Simulation summary

Task: estimate the r²SCAN+rVV10 result for Ba2AuP (Fm-3m) (temperature: 300).
Answer: c-axis phonon thermal conductivity κph at T = 300 K (Boltzmann transport equation, r²SCAN meta-GGA) 1.27 W/m-K

Task: estimate the r²SCAN result for B2 OsTi.
Answer: theoretical density 13.52 g cm⁻³, energy relative to competing phases -275 meV/atom, cohesive energy (E_coh) 7.21 eV/atom and DOS(EF) 0.16 per eV per atom

Task: estimate the perturbation theory (r²SCAN) result for Zn3As2Se6 (I-43m) (temperature: 900, bands: hse06, carriers: electrons, doping: 19).
Answer: ε∞ (AMSET input) 6.3

Task: estimate the r²SCAN, with independent particles result for Ni4PtTa2 (C2/m).
Answer: film extinction coefficient at 365 nm 3.59 and index of refraction of the film at 365 nm 3.36